Calculated properties

[r2SCAN+rVV10] AgCuCdSiTe₄(103) (I-4, #82), outermost layer Te, subsurface Si, from the bulk band edges: electron affinity χ = 4.34 eV